First-principles data

| compound | symmetry | theory | remark | result |
|---|---|---|---|---|
| ordered CdSe0.25Te0.75 | P-4m2, no. 115 | PBEsol | doubtful | c lattice constant 12.70 Å |
| In3ScAl2N6 | P31m, no. 157 | PBEsol | - | hole effective mass (harmonic mean over directions) 0.564 m_0 |